Computed values

formula	space group	system	theory	calculated smallest direct gap [eV]
PtS2	R-3m	at 4 GPa	r2SCAN	1.326